Computed values

* In3AlGa2P3Sb3 (P31c): PBEsol formation energy from the elements -0.16 eV/atom